PdSbSi [P2_1/c]
functional: r2SCAN
electric field gradient Vzz at Pd: 2.98 ×10²¹ V/m²
η of the EFG at Pd: 0.90
magnitude of e²qQ/h at the Pd site: 47.6 MHz
frequency of the uppermost Pd NQR line: 12.8 MHz
electric field gradient Vzz at Si: 4.80 ×10²¹ V/m²
η of the EFG at Si: 0.92

Sr7Mn4O12 (strontium manganese oxide) [P2_1/c]
functional: r2SCAN+U
mean Bader atomic volume of strontium: 16.5 Å³
mean Bader atomic volume of manganese: 11.7 Å³
mean Bader atomic volume of oxygen: 14.5 Å³

orthorhombic AlCsH4
functional: r2SCAN
convex hull distance ΔE_hull: 0.0 meV atom⁻¹
cohesive energy of the solid: 2.57 eV atom⁻¹
D_calc: 2.30 g/cm3

Cu-Au-Al compound Cu2Au3Al2 [Immm]
functional: r2SCAN
mean Bader atomic volume of copper: 12.7 Å³
mean Bader atomic volume of gold: 21.2 Å³
mean Bader atomic volume of aluminum: 7.8 Å³

Sr2MnRh3Ge4 (strontium manganese rhodium germanide) [P-4m2]
functional: r2SCAN
magnetisation μ0M: 0.19 T
degree of spin polarisation at the Fermi energy: 10 %

RbC4O2N2H3S [C2/m]
functional: r2SCAN
electric field gradient Vzz at S: 21.5 ×10²¹ V/m²
η of the EFG at S: 0.57
magnitude of e²qQ/h at the S site: 36.1 MHz
frequency of the uppermost S NQR line: 19.0 MHz

Hf-Ta-Al compound Hf2Ta2Al3 [P6/mmm]
functional: r2SCAN
unscreened Drude ħω_p: 3.34 eV
minimum unscreened ħω_p over polarizations: 2.77 eV
first (lowest) plasmon energy: 18.71 eV
plasmonic quality factor −ε1/ε2 at 633 nm: 0.14
solar-weighted absorptance of an optically thick sample: 38 %
luminous transmittance of a 10 nm thick film: 16 %

Ba-Ir compound Ba5Ir2 [C2/c]
functional: r2SCAN
elastic stiffness constant C46: 0.7 GPa